Simulation summary

monoclinic Mo3 S2 Se6 W1 (#8), -1.5% biaxial strain in the (100) plane / r2SCAN+D3(BJ) / harmonic mean of the directional hole effective masses 1.035 mₑ / energy relative to the unstrained structure 7.084 meV atom⁻¹ / mean in-plane stress (negative in compression) -3.874 GPa